| crystal | symmetry | system | functional | formation energy ΔEf of the ionised Cl impurity at EF = EC [eV] |
|---|---|---|---|---|
| Y3AsSe3 | Pm-3m | Cl_Se defect | derived from HSE06, and from a hydrogen-like model (on r²SCAN+rVV10's band mass), and from the study of a defect (r²SCAN+rVV10, against HSE06's band edges) | -0.05 |